First-principles data

As2SeS2 (space group C2) by r2SCAN+rVV10 → mean atomic volume 24.8 Å^3/atom
Ta2Hf3Ca2O13 (space group P1) by r2SCAN with spin-orbit coupling → valence-band-edge spin splitting calculated with r²SCAN 9 meV, Rashba parameter at the VBM (r2SCAN) 0.06 eV Å, proportion of spin along one axis at the top of the valence band (r2SCAN meta-GGA) 96 %, overall uniaxial spin fraction at the valence band maximum in r²SCAN 96 %, r2SCAN spin splitting at the conduction band minimum 43 meV
SrZn2N2 (space group P-3m1) by the RPA on formation and cohesion (on PBEsol's orbitals) → E_coh (RPA) 3.04 eV atom⁻¹, RPA-calculated E_form -0.39 eV atom⁻¹
OsK2I6 (space group P4/mnc) by r2SCAN+rVV10 → heat of formation -0.70 eV atom⁻¹
NiCoSiP (space group P4/nmm) by r²SCAN → shear modulus μ 110 GPa, E 277 GPa
PtCdF6 (space group R-3) by HSE06 (remark: relaxed again to an a axis 6% longer than its try's) → Heyd–Scuseria–Ernzerhof (HSE06) bulk modulus B 19 GPa, modulus of rigidity from HSE06 15 GPa, Young's modulus calculated with HSE06 36 GPa
Mn4RbAsS3 (space group Amm2) by r2SCAN+rVV10 → net magnetic moment μ 0.00 μ_B/atom
BiTeCl (space group P63mc) by r2SCAN with spin-orbit coupling → single-axis share of the spin texture at the conduction band minimum in r²SCAN 50 %, valley splitting at the valence band maximum (r2SCAN) 0.000 meV